Q: What does rSCAN give for tetragonal yttrium ruthenium phosphide (YRu2P2) (No. 139)?
A: The volume per atom is 15.6 Å^3/atom.

Task: estimate the PBEsol result for triclinic MgAgGaSe2S (No. 1).
Answer: volume per atom 23.8 Å^3/atom